We ran r2SCAN on a (010)-oriented Cs2B3C13 surface [Pmm2] and found that its E_surf is 0.31 J m-2.
When a (001)-oriented MoGaAl surface [Amm2] is calculated with r2SCAN (remark: on the Al side of (001), next to Mo), the r2SCAN activation energy for dissociation of adsorbed H2 is 0.09 eV, the adsorption energy ΔE_ads of H2 dissociated into neighboring fragments, calculated with r2SCAN is -0.71 eV and the r2SCAN transition-state energy for H2 dissociation is -0.59 eV.